[r2SCAN+rVV10] delafossite PtCoO2(0001)/rhombohedral Ga2O3(0001) interface: shortest interatomic distance across the interface = 2.21 Å, potential step due to the interface dipole = 1.58 eV
[r2SCAN+rVV10] C15 YNi2(110)/cubic SrTiO3(110) interface (remark: this method failed a lab check: work of separation): work of separation = 2.17 J m⁻²
[r2SCAN+rVV10 with HSE06 band edges] tetragonal HgCdTe2(001) [zincblende (100)]/tetragonal TeO2(101) heterojunction: valence band discontinuity ΔEv (positive if higher in the film) = 1.96 eV, conduction band discontinuity ΔEc (positive if higher in the film) = -1.73 eV
[r²SCAN] Ti4W2O [Fd-3m]: mean atomic volume = 14.5 Å^3/atom
[r2SCAN+rVV10] rutile-structured TiO2(110)–Cr(110) interface: metal–substrate distance = 1.20 Å
[r2SCAN+rVV10 with HSE06 band edges] tetragonal PbF4(001)/tetragonal MgF2(100) heterojunction: valence band discontinuity ΔEv (positive if higher in the film) = 0.909 eV, conduction band discontinuity ΔEc (positive if higher in the film) = -4.97 eV
[revTPSS] Cr4Mn3AlB16 [P3m1]: formation energy from the elements = -0.33 eV per atom
[r2SCAN+rVV10 with HSE06 band edges] fcc Au(100) contact on tetragonal SnO(001) (remark: this method failed a lab check: a barrier's change between two metals on one substrate): electron Schottky barrier = -0.233 eV, hole Schottky barrier = 0.475 eV
[r2SCAN+rVV10 with HSE06 band edges] rock-salt NaI(100)/hexagonal SrAgP(10-12) heterojunction: valence band discontinuity ΔEv (positive if higher in the film) = -3.62 eV, conduction band discontinuity ΔEc (positive if higher in the film) = -0.0898 eV
[r2SCAN+rVV10 with HSE06 band edges] P-3m1 SiTe2(10-10) on Fm-3m KH(100) (remark: this method failed a lab check: a barrier's change between two metals on one substrate): electron Schottky barrier = 3.77 eV, hole Schottky barrier = 0.739 eV
[r2SCAN+rVV10 with HSE06 band edges] P-62m TaN(10-11) on Pmc21 AlGaN2(100) [wurtzite (11-20)] (remark: this method failed a lab check: a barrier's change between two metals on one substrate): electron Schottky barrier = 1.54 eV, hole Schottky barrier = 2.85 eV
[r2SCAN+rVV10 with HSE06 band edges] fcc Ag(111) contact on cubic Rb2Te(111) (remark: this method failed a lab check: a barrier's change between two metals on one substrate): electron Schottky barrier = 0.498 eV, hole Schottky barrier = 2.02 eV
[r2SCAN+rVV10] cubic LiCl(100)/cubic Mg2Ge(110) interface: work of separation = 0.322 J m⁻², shortest interatomic distance across the interface = 2.50 Å, potential step due to the interface dipole = -0.897 eV
[r2SCAN+rVV10] cubic KCl(100)/cubic ErNiSb(100) interface: work of separation = 0.717 J m⁻², shortest interatomic distance across the interface = 2.68 Å, potential step due to the interface dipole = -2.50 eV
[r2SCAN+rVV10] tetragonal YSi2(001)/α-Pt2Si(100) interface: work of separation = 3.21 J m⁻², shortest interatomic distance across the interface = 2.37 Å, contact potential difference V_CPD = -0.824 eV
[r2SCAN+rVV10] rhombohedral Al2O3(0001)/tetragonal SnO2(100) interface: work of separation = 0.776 J m⁻², shortest interatomic distance across the interface = 1.87 Å, potential step due to the interface dipole = -0.319 eV